AgSn2 in Pnnm | hybrid DFT (HSE06) | formation energy 0.17 eV per atom
tetragonal V2ScYO8 in I-4, (001) plane strained biaxially by +0.75% | DFT (r2SCAN) (remark: without LO-TO splitting) | highest zone-center phonon 835 cm⁻¹
hexagonal ZnRbSb in P63/mmc, constrained to the KZnSb lattice | DFT (PBEsol) | calculated smallest direct gap 0.668 eV
tetragonal GaCs2Cl5 in I4mm | DFT (PBEsol) | bulk modulus 11 GPa